Q: What does rev-vdW-DF2 give for the reaction SiHCl* → SiCl* + H* on Si-terminated TaSi2(10-12) (remark: this method missed its lab check)?
A: The E<sub>a</sub> from the adsorbed reactant is 0.02 eV.

Q: What does optB88-vdW//rev-vdW-DF2 give for the reaction Al(CH3)2(Cp)* → Al(CH3)(Cp)* + CH3* on Al/Ni-terminated NiAl(110) (remark: the same calculation in rev-vdW-DF2 missed its lab check)?
A: The E<sub>a</sub> from the adsorbed reactant is 0.16 eV and the transition-state energy referenced to the vapor-phase reactant is -0.95 eV.

Q: What does optB88-vdW//rev-vdW-DF2 give for scission of SiH<sub>3</sub>F* into SiH<sub>2</sub>F* and H* on the (011) face of IrSi terminated by Si (axes b < a < c) (remark: the same calculation in rev-vdW-DF2 missed its lab check; it probably has a faster way to split; DFT didn't follow the whole path; the saddle is mainly another motion than the bond's breaking; the top lies below the separated reactants or products)?
A: The E<sub>a</sub> from the adsorbed reactant is -0.01 eV and the transition-state energy referenced to the vapor-phase reactant is -0.31 eV.

Task: estimate the r2SCAN+rVV10//rev-vdW-DF2 result for the dissociation of adsorbed 1,3-cyclohexadiene into adsorbed cyclo[CH<sub>2</sub>CHCHCHCHCH] and adsorbed H on Co(0001) (chd: 1,3-cyclohexadiene) (remark: the same calculation in rev-vdW-DF2 missed its lab check).
Answer: E<sub>a</sub> from the adsorbed reactant 0.08 eV and transition-state energy referenced to the vapor-phase reactant -1.81 eV